Calculations on C14H14MnN10 (#14) with r2SCAN+rVV10 shifted to the HSE06 gap yield a refractive index at long wavelengths of 1.92, an electronic permittivity of 3.67, a refractive index at 589 nm of 2.10, a birefringence at long wavelengths of 0.583, a birefringence at 589 nm of 0.830 and an onset of direct absorption at 1 per μm of 1.98 eV.